Calculated properties

compound	symmetry	case	functional	remark	result
V_O–2H complex near the interface of a-HfO2 on a-InGa3Zn2O8	-	1.0 Å deep in a-HfO2, measured from interface 1	r2SCAN	one site in one model; the passivant doesn't stay bonded at the defect; this method missed its lab check	d(O-H), q = +4 0.974 Å; harmonic O-H stretching-mode wavenumber (q = +4) 3578 cm-1; anharmonic O–H stretch-mode frequency at charge state +4 3353 cm-1; harmonic ν̃(O–D) for defect charge +4 2605 cm-1; anharmonic O-D LVM wavenumber, q = +4 2486 cm-1
Al	Fm-3m	Se on Al's site	r2SCAN	-	point-defect relaxation volume from a 216-site supercell calculation 6.5 Å^3; separation between the defect atom and its nearest Al neighbour 2.88 Å
gaseous SnH3(OiPr)	-	name: trihydrido(isopropoxo)tin	ωB97X-D3(BJ)	-	Sn–H interatomic distance (central atom to ligand) 1.707 Å; Sn–O distance 1.963 Å; minimum bond angle θ(H–Sn–H) 111 degrees; maximum H-Sn-H angle 113 degrees; min ∠H-Sn-O 104 degrees; largest angle subtended at Sn by H and O 109 degrees
Ge DB (back bonds: 2 Ge, 1 O) + H near the Al2O3/Ge(001) interface	-	depth 0.8 Å in the Ge, upper (001) face against Al2O3, interface 1	HISS	one site in one model; shallow levels aren't counted; a lower structure may be missing	most stable charge state over the full Ge bandgap 0.00 e
wurtzite AlN with B on 8.33% of the cation sites	-	(0001) film at +3% biaxial strain, one quasi-random Al44B4N48 cell, single domain	r²SCAN+rVV10	-	frozen-ion piezoelectric constant e33 -0.29 C/m2; piezoelectric tensor component e33, internal-displacement contribution 2.43 C/m2; frozen-ion elastic constant C33 438 GPa
bare Ir(111)	-	surface Ir atom (bonded to 12 Ir; 2.2 Å below the surface's top heavy atom; one of 16 alike)	RPBE ΔSCF on r²SCAN+rVV10 geometries	-	Ir 4f7/2 BE (vs. E_F, one-point calibration to experiment) 60.96 eV; XPS chemical shift of Ir 4f7/2 from the substrate component 0.15 eV
CdPd3O4	Pm-3n	r2SCAN structure	PBEsol + Boltzmann transport with a constant relaxation time	the same calculation in r2SCAN missed its lab check on Hall coefficients for a constant mean free path; it has a gap, or nearly one, in some functional, so may be no metal; the mean Hall coefficient's sign depends on the scattering that is assumed	weak-field ordinary Hall coefficient at 295 K 1.36 ×10⁻¹⁰ m³/C
N on O's site in amorphous Ga2O3	-	at an O site originally bonded to Ga at 1.81 Å, Ga at 1.89 Å, Ga at 1.90 Å	r2SCAN	a learned potential made the glass; not checked against measurements, and a related check on crystals missed; one site in one model	ΔE_rxn of O vacancy filling (½N2 reference, charge 0 → -1, E_F = E_C, negative when favored) -0.11 eV; ΔE_rxn of O vacancy filling (½N2 reference, charge +2 → -1, E_F = E_C, negative when favored) -2.62 eV
CH2CN* → CHCN* + H* on the Si-terminated CoSi2(111) surface	-	-	optB88-vdW//rev-vdW-DF2	the same calculation in rev-vdW-DF2 missed its lab check	E_a from the adsorbed reactant 0.98 eV
Mg5Tl2	Ibam	r2SCAN-relaxed structure, c < a < b	r²SCAN+SOC + Boltzmann transport with a constant relaxation time	the same calculation in r2SCAN missed its lab check on Hall coefficients for a constant mean free path	ordinary low-field Hall coefficient R_H for B ∥ a at 295 K (negative for electrons) -2.71 ×10⁻¹⁰ m³/C; low-field Hall coefficient R_0 for H ∥ b at T = 295 K -3.89 ×10⁻¹⁰ m³/C; low-field ordinary Hall coefficient R_H at 295 K for B ∥ c 0.806 ×10⁻¹⁰ m³/C; ordinary ⟨R_H⟩ (295 K, B → 0, orientation average) -1.93 ×10⁻¹⁰ m³/C
polar orthorhombic (Pca21) ZrO2 with Ba on 3.12% of the cation sites and compensating vacancies on 1.56% of the O sites	-	(111) film at +3% biaxial strain, one quasi-random Zr31BaO63 cell, uniform polarization reversal with the polar and spacer layers swapping roles	LDA	not checked against measurements	activation barrier for ferroelectric switching 22.8 meV per formula unit; energy of the polarization-reversed state with respect to the starting state, for a fixed dopant arrangement 12.3 meV per formula unit; c-axis spontaneous polarization, half the polarization change on switching 43.6 μC/cm²
Sc-doped wurtzite GaN with Sc on 25% of cation sites	-	(0001) layer biaxially strained by 0%, one Ga36Sc12N48 quasirandom cell, no configurational averaging	r²SCAN+rVV10	-	effective coordination number around Ga 4.0; mean bond length at Ga sites 1.955 Å; effective coordination number around Sc 4.0; mean bond length at Sc sites 2.075 Å; effective coordination number around N 3.9; mean bond length at N sites 1.978 Å